Calculated properties

1. PtB, (11-20) slab, thickness ~9 Å, Pd replacing the outermost Pt atoms: DFT-PBEsol (remark: doubtful) density of states within about 0.2 eV of the Fermi level 0.274 states/eV per atom
2. NbWS2Se2 in C2/m, sheet, 1 layer: r2SCAN+SOC density of states within about 0.2 eV of the Fermi level 0.457 states/eV per atom
3. MgLa4Cu(101) in P4/mmm, tetragonal, 10.6 Å thick film: DFT-r2SCAN density of states within about 0.2 eV of the Fermi level 1.155 states/eV per atom
4. CsCuF3(100) in P4/mbm, tetragonal, 6.4 Å thick film: PBEsol+SOC density of states within about 0.2 eV of the Fermi level 0.232 states/eV per atom, largest spin moment on one atom 0.128 μB, largest orbital moment on one atom, in size 0.012 μB